First-principles data

Si(001) surface covered with SiO2, Si dangling bond (backed by three Si, a model of the Pb1 centre) with added F near the interface, 0.7 Å on the silicon side of interface no. 2 | HSE06 (remark: one site in one model; shallow levels aren't counted; a lower structure may be missing) | single stable charge state over the full range of E_F in the Si gap 0.00 e